amorphous InGaZnO4 with a low mass density of 5.53 g cm⁻³, In atom (bonded to 5 O at 2.09 to 2.24 Å), defect-free, quenched sample 2 by HSE06 on r²SCAN geometries (remark: such values missed their lab check, which had only other elements; a learned potential made the glass) → ¹¹⁵In quadrupolar coupling constant C_Q -224 MHz